4H-SiC (P63mc) (biaxial ε∥ = +0.75%, (0001) plane) was studied in GW (G₀W₀@PBE), where its calculated band gap equals 3.1 eV. Measurements on unstrained SiC (4H, P63mc) find a band gap of 3.2 eV (300 K).
monoclinic CuInW2O8 (P2) was studied in PBE, where its calculated band gap equals 0.6 eV.
Within HSE06, a 2D sheet of Fe2S2Se (remark: not the ground state) is found to have a calculated band gap of 0.0 eV.
hexagonal La3ScGe3 (P-6m2) (at p = 1.5 GPa) was studied in LDA, where its calculated band gap equals 0.0 eV.
Within optB88-vdW, tetragonal Li2PbNAs (P4/mmm) (biaxial ε∥ = +1%, (001) plane) is found to have a calculated band gap of 0.0 eV.
tetragonal Pb3Hf2O7 (I4/mmm) was studied in LAK, where its calculated band gap equals 2.7 eV.
SrC2N2Se2 (C2/c) (-1.2% uniaxial strain along [001]) was studied in MS2, where its calculated band gap equals 3.6 eV.
Within HSE06, monoclinic OsRuAs4 (P2/m) (remark: doubtful: the step to a band edge, which was taken from another method's bands, may not hold here) is found to have a calculated band gap of 1.2 eV.